Within HSEsol, OsGaAl in Fdd2 is found to have an ε∞ of 17.47, a lowest Γ-point optical vibrational wavenumber of 113 cm-1 and a highest zone-centre vibrational frequency including the LO shift of 414 cm-1.
Within r²SCAN, Sc2Al4WO12 in R-3 is found to have an ε∞ of 4.25, a lowest Γ-point optical vibrational wavenumber of 181 cm-1 and a highest zone-centre vibrational frequency including the LO shift of 884 cm-1.